Simulation summary

tetragonal AgY₂In (space group P4/mmm, no. 123) by HSE06 -> calculated Eg 0.00 eV